Simulation summary

When Pt2As3 (R-3c) is calculated with r²SCAN, the density is 10.70 g/cm³, the energy above competing phases is 220 meV/atom, the cohesive energy is 4.31 eV/atom and the states at Fermi level is 0.32 per eV per atom.
We ran r²SCAN on La12OCl34 (P-1, #2) and found that its density is 3.72 g/cm³, its energy above competing phases is 33 meV/atom and its cohesive energy is 4.81 eV/atom.
When Sr3Nb6F20 (P-3c1) is calculated with r²SCAN, the density is 4.31 g/cm³, the energy above competing phases is 29 meV/atom and the cohesive energy is 5.45 eV/atom.
We ran r²SCAN on Rb4InHf2SnTaO12 (P3m1) and found that its density is 7.23 g/cm³ and its energy above competing phases is 38 meV/atom.
As measured, PdAsSe (kalungaite, Pa-3) has a density of 7.59 g/cm³ (calculated from X-ray cell, natural mineral). When PdAsSe (P213, #198) is calculated with r²SCAN, the density is 7.46 g/cm³, the energy above competing phases is -48 meV/atom, the cohesive energy is 3.55 eV/atom and the states at Fermi level is 0.52 per eV per atom.
When CdCu2GeO4 (I-42m, #121) is calculated with PBEsol, the density is 6.22 g/cm³, the energy above competing phases is 163 meV/atom and the states at Fermi level is 0.39 per eV per atom.
When Cu3Ga7Al4N4H12Te2Se16 (C2, #5) is calculated with rev-vdW-DF2, the density is 4.38 g/cm³ and the energy above competing phases is 13 meV/atom.
Experiment gives TiO2 (Pbca) a density of 4170 kg/m³, or 4.17 g/cm³ (brookite). Experiment gives TiO2 (phase not stated) a cohesive energy of 1913 kJ/mol, or 6.609 eV per atom (standard enthalpy of atomisation at 298 K). We ran r²SCAN on brookite TiO2 (Pbca) and found that its density is 4.12 g/cm³, its energy above competing phases is -146 meV/atom and its cohesive energy is 6.78 eV/atom.
When Zr8Lu7N16 (R-3m, #166) is calculated with r²SCAN, the density is 9.02 g/cm³, the energy above competing phases is 17 meV/atom, the cohesive energy is 6.87 eV/atom and the states at Fermi level is 0.18 per eV per atom.
We ran r²SCAN on Na2PbS2 (C2/c) and found that its density is 4.21 g/cm³ and its cohesive energy is 3.19 eV/atom.
We ran r²SCAN on Pt3W3C2 (P-6m2, #187) (no spin) and found that its density is 18.51 g/cm³, its cohesive energy is 7.18 eV/atom and its states at Fermi level is 0.532 per eV per atom.
When Cu11Bi10Sb2S23 (Pm, #6) is calculated with r²SCAN, the density is 6.00 g/cm³, the energy above competing phases is 41 meV/atom, the cohesive energy is 3.33 eV/atom and the states at Fermi level is 0.24 per eV per atom.
Experimentally, GaS (P63/mmc) has a density of 3.86 g/cm³ (298 K). We ran r²SCAN+rVV10 on beta-gallium(II) sulfide and found that its density is 3.91 g/cm³, its energy above competing phases is -92 meV/atom and its cohesive energy is 3.83 eV/atom.
When Zr16Ge16Sb5As2Te9 (P2, #3) is calculated with r²SCAN, the density is 7.36 g/cm³, the energy above competing phases is 26 meV/atom, the cohesive energy is 4.79 eV/atom and the states at Fermi level is 0.23 per eV per atom.
When Ti4Bi3O2 (P4/mmm) is calculated with r²SCAN, the density is 7.12 g/cm³, the energy above competing phases is 96 meV/atom, the cohesive energy is 4.73 eV/atom and the states at Fermi level is 0.46 per eV per atom.
We ran r²SCAN+rVV10 on Ga3Li7C18 (P3m1, #156) and found that its density is 2.79 g/cm³, its energy above competing phases is 22 meV/atom, its cohesive energy is 5.78 eV/atom and its states at Fermi level is 0.18 per eV per atom.
When MgSc3As4 (Pm-3m, #221) is calculated with r²SCAN, the density is 4.61 g/cm³, the energy above competing phases is 102 meV/atom, the cohesive energy is 4.41 eV/atom and the states at Fermi level is 0.45 per eV per atom.
When KInTe2 (I4/mcm) is calculated with r²SCAN+rVV10, the density is 4.99 g/cm³, the energy above competing phases is -91 meV/atom and the cohesive energy is 3.01 eV/atom.
We ran r²SCAN on CoSc2Si2 (C2/m, #12) and found that its density is 4.24 g/cm³, its energy above competing phases is 2 meV/atom, its cohesive energy is 5.24 eV/atom and its states at Fermi level is 0.45 per eV per atom.
When Cs2W2O7 (cesium ditungstate) (P-1, #2) is calculated with r²SCAN, the density is 5.12 g/cm³, the energy above competing phases is 65 meV/atom and the cohesive energy is 5.69 eV/atom.
When Th4Ge3Bi (Pmmm, #47) is calculated with r²SCAN+rVV10, the density is 9.53 g/cm³, the energy above competing phases is 27 meV/atom, the cohesive energy is 5.89 eV/atom and the states at Fermi level is 0.40 per eV per atom.
When IrRu3Pt6Li2O12 (P312, #149) is calculated with r²SCAN, the density is 11.68 g/cm³, the energy above competing phases is 52 meV/atom, the cohesive energy is 5.00 eV/atom and the states at Fermi level is 0.32 per eV per atom.
We ran r²SCAN on Os5TaTi3Ge (P21/m, #11) and found that its density is 15.24 g/cm³, its energy above competing phases is 13 meV/atom, its cohesive energy is 7.22 eV/atom and its states at Fermi level is 0.36 per eV per atom.
When TaCa2N3 (Cmc21, #36) is calculated with r²SCAN, the density is 5.18 g/cm³, the energy above competing phases is -137 meV/atom and the cohesive energy is 5.89 eV/atom.
When HfTaMoPb (C2/m) is calculated with r²SCAN, the density is 12.94 g/cm³, the cohesive energy is 5.78 eV/atom and the states at Fermi level is 0.821 per eV per atom.
When Ag5Os6Re3Hf12 (Cmmm, #65) is calculated with r²SCAN, the density is 15.91 g/cm³, the energy above competing phases is 32 meV/atom, the cohesive energy is 6.68 eV/atom and the states at Fermi level is 0.37 per eV per atom.
When In2Cs2Sb2As (P21/c, #14) is calculated with PBEsol, the density is 5.31 g/cm³ and the energy above competing phases is -20 meV/atom.
We ran r²SCAN on Y6Ge17 (P-62m, #189) and found that its density is 5.69 g/cm³, its energy above competing phases is 102 meV/atom, its cohesive energy is 4.38 eV/atom and its states at Fermi level is 0.28 per eV per atom.
When Ru5FeMn2 (P4/mmm, #123) is calculated with r²SCAN, the density is 10.43 g/cm³, the energy above competing phases is 67 meV/atom, the cohesive energy is 5.31 eV/atom and the states at Fermi level is 0.85 per eV per atom.
When GdIn31O48 (P1) is calculated with r²SCAN, the density is 6.99 g/cm³, the energy above competing phases is 52 meV/atom and the cohesive energy is 4.54 eV/atom.
When KNO3 (Pnma) is measured, the cohesive energy is 1804.1 kJ/mol (enthalpy of atomisation at 298 K). When KNO3 (niter, orthorhombic, Pnma) is measured, the density is 2.1 g/cm³. When KNO3 (potassium nitrate) (P4332, #212) is calculated with r²SCAN+rVV10, the density is 0.94 g/cm³ and the cohesive energy is 3.86 eV/atom.
We ran r²SCAN+rVV10 on Mg4Li3NaSb4 (P-43m, #215) and found that its density is 3.48 g/cm³, its energy above competing phases is 24 meV/atom and its cohesive energy is 2.69 eV/atom.